| Crystal | Space group | Method | Remark | Mixing enthalpy with respect to I-4m2 ZrTaCoSi2 and I-4m2 ZrTaIrSi2 [meV/atom] |
|---|---|---|---|---|
| Zr2Ta2CoIrSi4 | C222 | HSE06 hybrid DFT | doubtful: the cell and its end members may not have kept one structure | 11.12 |